Computed values

Within Boltzmann equation in r2SCAN, with Y's mass set to 140.9, wakefieldite (YVO4) (temperature: 300, mass of: Y, mass: 140.9) is found to have a mean lattice thermal conductivity at 300 K by the Boltzmann equation in r2SCAN, with one element's mass changed of 8.30 W/(m K), a lattice thermal conductivity in its best direction at 300 K by the Boltzmann equation in r2SCAN, with one element's mass changed of 9.71 W/(m K), a lattice thermal conductivity in its worst direction at 300 K by the Boltzmann equation in r2SCAN, with one element's mass changed of 7.60 W/(m K), a ratio of the best direction's lattice thermal conductivity to the worst's at 300 K by the Boltzmann equation in r2SCAN, with one element's mass changed of 1.28, a mean lattice thermal conductivity with one isotope of each element at 300 K by the Boltzmann equation in r2SCAN, with one element's mass changed of 8.31 W/(m K) and a mean width of the phonons, as a share of their frequency, at 300 K by the Boltzmann equation in r2SCAN, with one element's mass changed of 2.0 %.
Within Boltzmann equation in r2SCAN+rVV10, with O's mass set to 300, Tm2PtO2Se2Cl2 (space group P-3m1) (temperature: 300, mass of: O, mass: 300.0) is found to have a mean lattice thermal conductivity at 300 K by the Boltzmann equation in r2SCAN, with one element's mass changed of 21.78 W/(m K), a lattice thermal conductivity in its best direction at 300 K by the Boltzmann equation in r2SCAN, with one element's mass changed of 32.42 W/(m K), a lattice thermal conductivity in its worst direction at 300 K by the Boltzmann equation in r2SCAN, with one element's mass changed of 0.49 W/(m K), a ratio of the best direction's lattice thermal conductivity to the worst's at 300 K by the Boltzmann equation in r2SCAN, with one element's mass changed of 65.51, a mean lattice thermal conductivity with one isotope of each element at 300 K by the Boltzmann equation in r2SCAN, with one element's mass changed of 22.81 W/(m K) and a mean width of the phonons, as a share of their frequency, at 300 K by the Boltzmann equation in r2SCAN, with one element's mass changed of 0.9 %.
YOBr (space group P4/nmm) (temperature: 300, mass of: Br, mass: 103.4) was studied in Boltzmann equation in r2SCAN+rVV10, with Br's mass set to 103.4, where its mean lattice thermal conductivity at 300 K by the Boltzmann equation in r2SCAN, with one element's mass changed equals 5.12 W/(m K), its lattice thermal conductivity in its best direction at 300 K by the Boltzmann equation in r2SCAN, with one element's mass changed equals 7.17 W/(m K), its lattice thermal conductivity in its worst direction at 300 K by the Boltzmann equation in r2SCAN, with one element's mass changed equals 1.02 W/(m K), its ratio of the best direction's lattice thermal conductivity to the worst's at 300 K by the Boltzmann equation in r2SCAN, with one element's mass changed equals 7.02, its mean lattice thermal conductivity with one isotope of each element at 300 K by the Boltzmann equation in r2SCAN, with one element's mass changed equals 5.16 W/(m K) and its mean width of the phonons, as a share of their frequency, at 300 K by the Boltzmann equation in r2SCAN, with one element's mass changed equals 1.8 %.
K2Li3InO4 (space group P-1) (temperature: 300, mass of: In, mass: 204.4) was studied in Boltzmann equation in r2SCAN, with In's mass set to 204.4, where its mean lattice thermal conductivity at 300 K by the Boltzmann equation in r2SCAN, with one element's mass changed equals 1.62 W/(m K), its lattice thermal conductivity in its best direction at 300 K by the Boltzmann equation in r2SCAN, with one element's mass changed equals 1.99 W/(m K), its lattice thermal conductivity in its worst direction at 300 K by the Boltzmann equation in r2SCAN, with one element's mass changed equals 1.17 W/(m K), its ratio of the best direction's lattice thermal conductivity to the worst's at 300 K by the Boltzmann equation in r2SCAN, with one element's mass changed equals 1.70, its mean lattice thermal conductivity with one isotope of each element at 300 K by the Boltzmann equation in r2SCAN, with one element's mass changed equals 1.63 W/(m K) and its mean width of the phonons, as a share of their frequency, at 300 K by the Boltzmann equation in r2SCAN, with one element's mass changed equals 5.1 %.